- tetragonal MnZnS2 in P4/mmm, No. 123, (110) surface, 4.9 Å thick film: LDA mean distance to the nearest neighbour 2.399 Å, distance between the film's outermost nuclei 2.822 Å, shortest distance between two atoms 2.367 Å
- triclinic ordered GeSe1.5S0.5 in P1, No. 1: PBEsol energy of formation -0.25 eV/atom
- monoclinic InGaO3 in C2/m, No. 12, (100) surface, 6.4 Å thick film: PBEsol electron affinity 4.87 eV
- zinc-blende CdS in F-43m: HSE06 theoretical band gap 2.19 eV; vs expt.: band gap 2.4 eV (zincblende, 300 K, direct)
- rhombohedral MgIn2Se4 in R-3m, No. 166: r²SCAN+rVV10 theoretical widest gap near the Fermi level 0.770 eV, theoretical gap between filled and empty levels 0.770 eV
- rutile WO2 in P42/mnm, No. 136: r2SCAN density of states within about 0.2 eV of the Fermi level 0.242 states/eV per atom
- hexagonal YRu3B2 in P6/mmm, No. 191: r2SCAN density of states within about 0.4 eV of the Fermi level 0.632 states/eV per atom
- In2GaAlSb4 in P3m1: LDA (remark: doubtful: it includes the strain energy of another functional's geometry) energy of formation -0.09 eV/atom